Calculated properties

compound & symmetry & case & method & longest distance from Sb to its first shell of neighbours [Å] & strain normal to the (001) plane [%] \\
\hline
GaAlSb2 & Cm & +2.4% biaxial strain in the (001) plane & LDA & 2.692 & -1.923 \\